Calculated properties

| Compound | Space group | Method | Remark | Result |
|---|---|---|---|---|
| Pd₂RuY₅ | Pbam | DFT (r2SCAN) | - | reflectance at 450 nm 47 %; reflectance at 550 nm 46 %; reflectance at 633 nm 49 %; reflectance at 650 nm 51 % |
| K2MnInCl6 | P-1 | hybrid DFT (HSE06) | - | largest unsigned sphere-projected magnetic moment among manganese sites 4.39 μB |
| N₂STi₄Zn | P6̄m2 | DFT (r2SCAN) | - | real relative permittivity (n² − k²) at 633 nm -0.16; dielectric loss factor ε″ at 633 nm wavelength 19 |
| BaGaAl | P-6m2 | DFT (r2SCAN) | - | mean atomic volume 30 Å³/atom |
| GaInSr₂Te₅ | Cmc2₁ | r²SCAN+rVV10 | - | magnitude of the Ga quadrupole coupling constant 8.48 MHz; Ga NQR frequency ν_NQR (highest line) 4.80 MHz |
| Cs₂O₁₂Pu₃Sc | R3̄m | DFT (r2SCAN) | - | net magnetic moment μ 0.2 μB/atom |
| As₂MgPd₅Y | P4/mmm | DFT (r2SCAN) | - | mean atomic volume 17 Å³/atom |
| dhcp FeH | P63/mmc | DFT (r2SCAN) | - | D(E_F) 0.47 per eV per atom |
| HfNb₂Ta | P4/mmm | DFT (r2SCAN) | - | CIE L* 76; color coordinate a* 13; b* (CIELAB color) 6; C* 14 |
| CuFeHf₄ | P4/mmm | DFT (r2SCAN) | - | EFG V_zz (Fe) -0.35 ×10²¹ V/m²; EFG asymmetry (Fe) 0.00; EFG V_zz (Cu) -2.96 ×10²¹ V/m²; EFG asymmetry (Cu) 0.00; magnitude of the Cu quadrupole coupling constant 15.7 MHz; Cu NQR frequency ν_NQR (highest line) 7.86 MHz |
| HfLiRhSn | F4̄3m | r²SCAN with spin–orbit coupling | - | valence-band spin splitting Δ_v 84 meV; conduction-electron spin splitting 6 meV; spin-splitting parameter α of the conduction band 0.11 eV Å |
| AcClS | P2₁/c | r²SCAN+rVV10 | - | mean Bader atomic volume of actinium 24.8 Å³; mean Bader atomic volume of sulfur 33.8 Å³; mean Bader atomic volume of chlorine 34.4 Å³ |
| C₂H₃Cd₂N₃O₅S | C2/c | r²SCAN+rVV10 | - | nearest-neighbour O–H distance 0.97 Å; nearest-neighbour C–H distance 1.08 Å; nearest-neighbour C–N distance 1.32 Å; nearest-neighbour O–S distance 1.47 Å; nearest-neighbour Cd–N distance 2.24 Å |
| In₃O₇Ta | P1̄ | hybrid DFT (HSE06) | - | calculated E_gap 3.1 eV |
| TlAlTe2 | I4/mcm | r²SCAN+rVV10 | - | hydrostatic pressure coefficient of the energy gap -75.7 meV/GPa; calculated slope of E_g versus the natural logarithm of volume 2.14 eV; calculated direct-gap volume deformation potential a_V 2.14 eV; bulk modulus B 28.3 GPa |
| FFrO₂Se | P2₁/m | r²SCAN shifted to the HSE06 gap | - | photon energy at which the direct absorption coefficient reaches 1 μm⁻¹ 5.08 eV; calculated E_onset − E_g 0.02 eV; photon energy at which the direct absorption coefficient reaches 10 μm⁻¹ 5.73 eV; direct contribution to the absorption coefficient at 589 nm 0.00 per μm; limiting efficiency of a 0.5-micrometre-thick solar cell based on the direct absorption spectrum 0.0 % |
| C₂H₄AgN₃S₂ | P2₁/c | r²SCAN+rVV10 | - | ratio of bulk to shear moduli (K/G) 3.02; longitudinal wave velocity 3.28 km s⁻¹; transverse speed of sound 1.57 km s⁻¹; v_m 1.77 km s⁻¹; T_Debye 226 K; glass limit of κ_lat 0.66 W/(m K) |
| In₄SnTe₇ | Pmn2₁ | r²SCAN+rVV10 | - | bulk modulus K 18 GPa |
| AgAuSn₂Sr | I4̄m2 | DFT (r2SCAN) | - | mean Bader atomic volume of strontium 20.9 Å³; mean Bader atomic volume of silver 23.3 Å³; mean Bader atomic volume of gold 28.1 Å³; mean Bader atomic volume of tin 27.6 Å³ |
| GeSb₂TeY₄ | P2/m | r²SCAN+rVV10 | - | mean Bader atomic volume of yttrium 16.7 Å³; mean Bader atomic volume of germanium 37.2 Å³; mean Bader atomic volume of antimony 41.5 Å³; mean Bader atomic volume of tellurium 40.0 Å³ |
| NaTlAu2Te2 | P-3m1 | hybrid DFT (HSE06) | - | calculated band gap with SOC 0.00 eV |
| Bi₄PaPrSr₂ | P2/m | r²SCAN+rVV10 shifted to the HSE06 gap | 4f levels left out | calculated E_onset − E_g 0.08 eV; photon energy at which the direct absorption coefficient reaches 10 μm⁻¹ 1.01 eV; direct contribution to the absorption coefficient at 589 nm 44 per μm; limiting efficiency of a 0.5-micrometre-thick solar cell based on the direct absorption spectrum 7.3 % |
| Mn₂Pt₉Sb | P4/mmm | DFT (r2SCAN) | - | ⟨q_Bader⟩(Mn) 1.13 e; ⟨q_Bader⟩(Pt) -0.37 e; ⟨q_Bader⟩(Sb) 1.04 e |
| Al₂Sn₂Sr₃ | Immm | DFT (r2SCAN) | - | D(E_F) 0.28 per eV per atom |